First-principles data

1. NiPtCo (space group No. 107): EAM (force field) lowest optical phonon at the zone centre (negative if imaginary) 127.1 cm⁻¹
2. Ga3ScO6 (space group No. 146): MACE-MPA-0+D3(BJ) (machine-learned potential) lowest optical phonon at the zone centre (negative if imaginary) 154.5 cm⁻¹
3. ordered Mg0.5Zn0.5O (space group No. 166): DFT-PBE lowest optical phonon at the zone centre (negative if imaginary) 187.1 cm⁻¹
4. AlCoRhTi (space group No. 99): MACE-MPA-0 (machine-learned potential) lowest optical phonon at the zone centre (negative if imaginary) 145.3 cm⁻¹
5. VGaAg2Te4 (space group No. 82): PET-OMat-S (machine-learned potential) lowest optical phonon at the zone centre (negative if imaginary) 31.37 cm⁻¹
6. BiSbSeTe2, nanosheet, isotropic in-plane strain of +1%: PET-OMat-S (machine-learned potential) lowest optical phonon at the zone centre (negative if imaginary) 39.02 cm⁻¹
7. Ge2SnTiO6 (space group Pmm2): DFT-PBE lowest optical phonon at the zone centre (negative if imaginary) -138.5 cm⁻¹
8. LaLuO3 (lanthanum lutetium oxide) (space group No. 156): SevenNet-l3i5 (machine-learned potential) lowest optical phonon at the zone centre (negative if imaginary) 89.51 cm⁻¹
9. Mn6PtNi5 (space group P2/m): PET-OMat-S (machine-learned potential) lowest optical phonon at the zone centre (negative if imaginary) 78.28 cm⁻¹
10. dolomite (MgCaC2O6), ε_biax = -3.6% in the (0001) plane, all other strains zero: DFT-PBEsol lowest optical phonon at the zone centre (negative if imaginary) 112.9 cm⁻¹, mean electronic relative permittivity 2.864, long-wavelength refractive index (mean over directions) 1.692, birefringence (extraordinary less ordinary index) -0.179 [observed: unstrained MgCaC2O6 (dolomite, R-3): refractive index 1.6 (powder, at 589 nm, average over orientations), size of the birefringence 0.179 (at 589 nm)]
11. Zr2HfN3 (space group No. 164): PET-OMAD-S (machine-learned potential) lowest optical phonon at the zone centre (negative if imaginary) 122.6 cm⁻¹
12. C (carbon), nanosheet, uniaxially strained in-plane by +4%, normal to a shortest lattice vector: AM05 lowest optical phonon at the zone centre (negative if imaginary) 877.3 cm⁻¹
13. Ti2TaZrSi4 (space group No. 47): PET-OMAD-S (machine-learned potential) lowest optical phonon at the zone centre (negative if imaginary) -60.44 cm⁻¹
14. γ-titanium monohydride (space group No. 131), (001) in-plane biaxial strain of +1.2%: DFT-PBEsol lowest optical phonon at the zone centre (negative if imaginary) 194.8 cm⁻¹
15. Cu2O (copper(I) oxide) (space group No. 224): rigid-ion Morse (force field) lowest optical phonon at the zone centre (negative if imaginary) -32.32 cm⁻¹
16. ordered W0.5Mo0.5O2 (space group No. 187): PET-OMat-S+D3(BJ) (machine-learned potential) lowest optical phonon at the zone centre (negative if imaginary) 22.25 cm⁻¹
17. CsCl-type ruthenium monosilicide (space group No. 221), shear strain of +1.2% between the [001] and [110] directions: PET-OMat-S (machine-learned potential) lowest optical phonon at the zone centre (negative if imaginary) 215.3 cm⁻¹
18. NiCoTe2 (space group No. 164): DFT-r2SCAN lowest optical phonon at the zone centre (negative if imaginary) 86.06 cm⁻¹
19. B2NP (space group No. 156), +1% axial strain along [1-100] at fixed cross-section: MACE-MPA-0 (machine-learned potential) lowest optical phonon at the zone centre (negative if imaginary) 269.2 cm⁻¹
20. VBGe2 (space group No. 160): PET-MAD-S 1.6 (machine-learned potential) lowest optical phonon at the zone centre (negative if imaginary) 40.32 cm⁻¹
21. L10 CuAu (space group No. 123), (001) in-plane biaxial strain of +0.5%: DFT (LDA) lowest optical phonon at the zone centre (negative if imaginary) 149.8 cm⁻¹
22. VHf2N3 (space group No. 164): PET-MAD-S 1.6 (machine-learned potential) lowest optical phonon at the zone centre (negative if imaginary) 99.64 cm⁻¹
23. 1T-platinum disulfide, ε_biax = -3.6% in the (0001) plane, all other strains zero: rev-vdW-DF2 lowest optical phonon at the zone centre (negative if imaginary) 302.4 cm⁻¹
24. TiRu3O8 (space group C2/m): GFN1-xTB (tight binding) lowest optical phonon at the zone centre (negative if imaginary) -128.8 cm⁻¹
25. 2H-SnS2 (space group P-3m1), +2.25% shear strain between [11-20] and [0001]: MACE-MPA-0+D3(BJ) (machine-learned potential) lowest optical phonon at the zone centre (negative if imaginary) 198.6 cm⁻¹
26. Al2Cr3WC2 (space group No. 156): PET-OMat-S (machine-learned potential) lowest optical phonon at the zone centre (negative if imaginary) 76.05 cm⁻¹
27. NbLi2AsO6 (space group No. 148): SevenNet-l3i5 (machine-learned potential) lowest optical phonon at the zone centre (negative if imaginary) 81.34 cm⁻¹
28. hcp ruthenium (space group No. 194), (10-10) in-plane biaxial strain of -3%: DFT-PBE lowest optical phonon at the zone centre (negative if imaginary) 207.4 cm⁻¹
29. zincblende copper(I) bromide, +1% uniaxial strain parallel to [111]: optB86b-vdW lowest optical phonon at the zone centre (negative if imaginary) 130.2 cm⁻¹
30. ordered In0.75Ga0.25Se0.75S0.25 (space group No. 156): PBE+D3(BJ) lowest optical phonon at the zone centre (negative if imaginary) 17.13 cm⁻¹
31. Sn2ZrS6 (space group P-3m1), on the lattice of Sn2PtS6: PBE+D3(BJ) lowest optical phonon at the zone centre (negative if imaginary) 36.09 cm⁻¹
32. Sn4Cu2AuCo (space group No. 156): PET-OMat-S (machine-learned potential) lowest optical phonon at the zone centre (negative if imaginary) 56.87 cm⁻¹